According to r2SCAN, K$_2$Ti(BO$_3$)$_2$ (space group No. 166) has an energy offset between the first and second valence bands of 0.41 eV.
At the r2SCAN+rVV10 level, C14H10BrNS (space group P-1) shows an energy offset between the first and second valence bands of 0.00 eV.
At the r2SCAN+rVV10 level, C$_{11}$H$_{19}$N$_3$O$_6$ (space group No. 2) shows an energy offset between the first and second valence bands of 0.02 eV.
At the r2SCAN level, BaHf(BO3)2 (space group R-3) shows an energy offset between the first and second valence bands of 0.01 eV.
At the r2SCAN level, Cs2KHfOF5 (space group I4mm) shows an energy offset between the first and second valence bands of 0.00 eV.
According to r2SCAN+rVV10, Tl2Ca3Br8 (space group C2/m) has an energy offset between the first and second valence bands of 0.08 eV.
According to r2SCAN+rVV10, Rb$_3$As$_2$Br$_9$ (space group No. 164) has an energy offset between the first and second valence bands of 0.58 eV.
According to r2SCAN, Rb$_2$CeUN$_4$ (space group No. 10) has an energy offset between the first and second valence bands of 0.42 eV.